Simulation summary

WC gives Cu1 K2 P2 Rb3 in R3̄m a volume per atom of 30.1 Å³/atom.
GGA-PBEsol predicts that Pt1 Ta8 in Fmmm has a density of electronic states g(E) within roughly 0.2 eV on either side of the Fermi level of 0.860 states/eV per atom, a GH of 72.80 GPa, an E_VRH of 196.8 GPa, a Voigt-Reuss-Hill Poisson ratio ν_VRH of 0.352, an aggregate compressional wave velocity VP of 4.256 km/s and a polycrystalline shear wave velocity of 2.035 km/s.
r²SCAN predicts that C2 Mn3 Pt1 V2 in Cm (remark: doubtful) has a volume per atom of 11.2 Å³/atom.
GGA-PBEsol gives As1 Hf2 P1 in P6₃/mmc an enthalpy of formation of -1.27 eV/atom.
r²SCAN predicts that Li1 Pb1 Yb1 (112̄0) in P6̄m2 (9.7 Å thick) (remark: doubtful) has a density of electronic states g(E) within roughly 0.2 eV on either side of the Fermi level of 4.848 states/eV per atom.
GW (G0W0 from r²SCAN) gives Ga1 I4 In2 Na1 in P2/m a calculated largest eigenvalue gap in the neighborhood of the Fermi level of 2.186 eV and a calculated energy of the lowest unoccupied state relative to the highest occupied state of 2.186 eV.
MS-PBEl predicts that Ag1 Ir2 Mg3 in P4/mmm has a density of electronic states g(E) within roughly 0.2 eV on either side of the Fermi level of 0.330 states/eV per atom.
GGA-PBEsol predicts that the (11-20) surface of Ba2PdGe in R3m (6.7 Å film) has an electron work function of 2.76 eV.
MACE-MPA-0 (machine-learned potential) gives the point defect Cd_Al (site 2 of 2) in Al2 Ga1 N5 Sc2 in R3m (on 1 of 8 sublattice sites) an energy of substitution of 4.90 eV.
sX-LDA gives Lu1 O8 Sc1 V2 in I4̄ a calculated energy gap of 4.15 eV.
GGA-PBEsol gives a neutral Ga vacancy (site 1 of 4) in Ga7AsSb6 in Imm2 (28-atom cell, from the pure elements) a formation enthalpy of 2.06 eV.
GGA-PBEsol predicts that N4 Ti1 V1 Zr2 (112̄0) in R3m (6.2 Å thick) has an electron work function of 3.11 eV.
SevenNet-l3i5 (machine-learned potential) gives the point defect Ru_Rh in Ag1 Mg5 Rh1 in P4/mmm (on 1 of 4 sublattice sites) an energy of substitution of 1.28 eV.
GGA-PBEsol gives Hf2 Mo1 Ru1 (110) in P4/mmm (11.4 Å thick) a surface energy σ of 2.54 J m-2.
GGA-PBEsol gives Rh1 Ru3 in P6̄m2 an elastic constant C33 of 659.0 GPa, an elastic constant C44 of 164.1 GPa and a Voigt-Reuss-Hill Poisson ratio ν_VRH of 0.262.
PET-OMAD-S (machine-learned potential) gives Ba2 Sn1 Te3 in C2/c a lowest q = 0 optical phonon frequency ν_opt (minus sign if imaginary) of 29.38 1/cm.